Q: What does r2SCAN+rVV10 give for KNaLiBr3 (P2_1/m, no. 11)?
A: The K 3p orbital occupancy per atom is 6.0, the occupied K 3p band center relative to the valence band maximum is -11.81 eV, the Br 4p orbital occupancy per atom is 5.7 and the occupied Br 4p band center relative to the valence band maximum is -1.00 eV.

Task: estimate the r2SCAN result for Fe3Rh2 (I4/mmm, no. 139).
Answer: Fe 3d orbital occupancy per atom 6.5, centre of gravity of the occupied Fe 3d states with respect to the Fermi energy -3.48 eV, Rh 4d orbital occupancy per atom 8.4 and centre of gravity of the occupied Rh 4d states with respect to the Fermi energy -3.24 eV

Task: estimate the r2SCAN+rVV10 result for C10H18N4O6 (P-1).
Answer: N 2p orbital occupancy per atom 3.9 and occupied N 2p band center relative to the valence band maximum -5.07 eV

Q: What does r2SCAN give for La4Co3Ga16 (P4/mmm, no. 123)?
A: The Ga 4s orbital occupancy per atom is 1.1, the centre of gravity of the occupied Ga 4s states with respect to the Fermi energy is -6.08 eV, the Ga 4p orbital occupancy per atom is 2.0 and the centre of gravity of the occupied Ga 4p states with respect to the Fermi energy is -3.14 eV.

Q: What does r2SCAN give for HfZrTiIn (P4/nmm, no. 129)?
A: The Hf 5d orbital occupancy per atom is 3.0, the centre of gravity of the occupied Hf 5d states with respect to the Fermi energy is -1.53 eV, the Zr 4d orbital occupancy per atom is 3.2, the centre of gravity of the occupied Zr 4d states with respect to the Fermi energy is -1.54 eV, the Ti 3d orbital occupancy per atom is 2.8 and the centre of gravity of the occupied Ti 3d states with respect to the Fermi energy is -1.07 eV.

Task: estimate the r2SCAN result for Mg3Pd2Zn2Ga4 (P-3m1).
Answer: Pd 4d orbital occupancy per atom 9.4, centre of gravity of the occupied Pd 4d states with respect to the Fermi energy -3.81 eV, Zn 3d orbital occupancy per atom 10, centre of gravity of the occupied Zn 3d states with respect to the Fermi energy -7.50 eV, Ga 4s orbital occupancy per atom 1.5 and centre of gravity of the occupied Ga 4s states with respect to the Fermi energy -6.58 eV

Q: What does r2SCAN give for Hf8MnCo2 (C2/m)?
A: The Hf 5d orbital occupancy per atom is 3.1, the centre of gravity of the occupied Hf 5d states with respect to the Fermi energy is -1.96 eV, the Mn 3d orbital occupancy per atom is 6.0, the centre of gravity of the occupied Mn 3d states with respect to the Fermi energy is -1.29 eV, the Co 3d orbital occupancy per atom is 7.9 and the centre of gravity of the occupied Co 3d states with respect to the Fermi energy is -1.89 eV.

Task: estimate the r2SCAN result for MnFeIrAl (F-43m).
Answer: Al 3p orbital occupancy per atom 2.6 and centre of gravity of the occupied Al 3p states with respect to the Fermi energy -4.05 eV

Q: What does r2SCAN+rVV10 give for C6H6N2O8U (Pc, no. 7)?
A: The O 2p orbital occupancy per atom is 4.6, the occupied O 2p band center relative to the valence band maximum is -3.02 eV, the N 2p orbital occupancy per atom is 3.6, the occupied N 2p band center relative to the valence band maximum is -4.20 eV, the H 1s orbital occupancy per atom is 0.5 and the occupied H 1s band center relative to the valence band maximum is -6.31 eV.

Task: estimate the r2SCAN result for La2Ir4Sb3As (P-4m2, no. 115).
Answer: As 4p orbital occupancy per atom 3.4 and centre of gravity of the occupied As 4p states with respect to the Fermi energy -4.50 eV

Q: What does r2SCAN give for CaPd4Ag2 (I4/mmm, no. 139)?
A: The Pd 4d orbital occupancy per atom is 9.6, the centre of gravity of the occupied Pd 4d states with respect to the Fermi energy is -2.09 eV, the Ag 4d orbital occupancy per atom is 9.8 and the centre of gravity of the occupied Ag 4d states with respect to the Fermi energy is -4.45 eV.

Task: estimate the r2SCAN result for Sc2Se (Pnma, no. 62).
Answer: Sc 3d orbital occupancy per atom 2.0, centre of gravity of the occupied Sc 3d states with respect to the Fermi energy -1.61 eV, Se 4p orbital occupancy per atom 4.7 and centre of gravity of the occupied Se 4p states with respect to the Fermi energy -5.13 eV

Q: What does r2SCAN give for SrNiRhAs2 (P4/nmm)?
A: The Ni 3d orbital occupancy per atom is 8.9, the centre of gravity of the occupied Ni 3d states with respect to the Fermi energy is -2.12 eV, the Rh 4d orbital occupancy per atom is 8.4, the centre of gravity of the occupied Rh 4d states with respect to the Fermi energy is -2.90 eV, the As 4s orbital occupancy per atom is 1.7 and the centre of gravity of the occupied As 4s states with respect to the Fermi energy is -11.70 eV.

Q: What does r2SCAN give for Na3SbO(PO4)2 (P2_12_12_1, no. 19)?
A: The Sb 5s orbital occupancy per atom is 0.7, the occupied Sb 5s band center relative to the valence band maximum is -9.36 eV, the Sb 5p orbital occupancy per atom is 1.1, the occupied Sb 5p band center relative to the valence band maximum is -6.07 eV, the P 3p orbital occupancy per atom is 1.1 and the occupied P 3p band center relative to the valence band maximum is -4.65 eV.

Q: What does r2SCAN give for Pt2ZnIn2 (Immm, no. 71)?
A: The Pt 5d orbital occupancy per atom is 9.1, the centre of gravity of the occupied Pt 5d states with respect to the Fermi energy is -3.73 eV, the Zn 3d orbital occupancy per atom is 10, the centre of gravity of the occupied Zn 3d states with respect to the Fermi energy is -7.66 eV, the In 5s orbital occupancy per atom is 1.2 and the centre of gravity of the occupied In 5s states with respect to the Fermi energy is -5.99 eV.

Task: estimate the r2SCAN+U result for Mn6TaO12 (R-3, no. 148).
Answer: Mn 3d orbital occupancy per atom 4.9, centre of gravity of the occupied Mn 3d states with respect to the Fermi energy -4.03 eV, Ta 5d orbital occupancy per atom 2.3, centre of gravity of the occupied Ta 5d states with respect to the Fermi energy -4.90 eV, O 2p orbital occupancy per atom 5.0 and centre of gravity of the occupied O 2p states with respect to the Fermi energy -3.79 eV